[r2SCAN + spin-orbit coupling] Ag3Sc3HfSe8 (R-3m): valence-band spin-splitting energy = 0.00 meV, linear-in-k valence-band spin-splitting parameter = 0.00 eV Å, conduction band spin-splitting energy = 0.00 meV, spin-splitting parameter α of the conduction band = 0.00 eV Å
[r2SCAN+rVV10] C₈H₅BrO₄ (P1̄): m*h (9° off [11̄0]) = 2.6 m_0, m*h (16° off [110]) = 9.7 m_0